- GeNi₃PdSi₃ in R3, neutral antisite Pd on the Ni sublattice, 32-atom simulation cell, with respect to the elemental phases: rVV10 (remark: doubtful: it includes the strain energy of another functional's geometry) formation enthalpy 0.5 eV
- Ag₈Ir in I4/mmm, neutral vacancy on the Ag sublattice (next to 11 Ag and 1 Ir), 27-atom host supercell, Ir-rich regime: PET-MAD-S 1.6 (machine-learned potential) formation enthalpy 1.3 eV
- Hf₂S₅Te₃Zr₂ in P1, neutral vacancy on the S sublattice (site 2 of 5), 24-atom simulation cell, with respect to the elemental phases: rVV10 (remark: doubtful: it relaxed to a cell whose proportions differ from the given one's by over 8%) formation enthalpy 4.0 eV
- Al₂As₃In₂P in Amm2, neutral vacancy on the As sublattice (site 1 of 2), 32-atom simulation cell, with respect to the elemental phases: hybrid DFT (HSE06) (remark: doubtful: it includes the strain energy of another functional's geometry) formation enthalpy 3.6 eV
- AlIn₆PSb₆ in P1, neutral vacancy on the In sublattice (site 2 of 6), 28-atom simulation cell, with respect to the elemental phases: optB88-vdW (remark: doubtful: it includes the strain energy of another functional's geometry) formation enthalpy 2.1 eV
- La₃Sn₂Zn₂ in Immm, neutral vacancy on the Zn sublattice, 35-atom simulation cell, with respect to the elemental phases: hybrid DFT (HSE06) (remark: doubtful: it includes the strain energy of another functional's geometry) formation enthalpy 1.3 eV
- MgPt₄ScSi₂ in Amm2, neutral antisite Mg on the Si sublattice (9-fold site), 24-atom simulation cell, with respect to the elemental phases: PET-OMat-S (machine-learned potential) formation enthalpy 0.8 eV
- Sr3LaPd4 in P4/mmm, neutral La vacancy, 32-atom cell, from the pure elements: DFT (r2SCAN) (remark: doubtful) formation enthalpy 2.8 eV